First-principles data

At the r2SCAN level, Na4SeO5 in I4 shows a distance to the next valence band of 0.79 eV.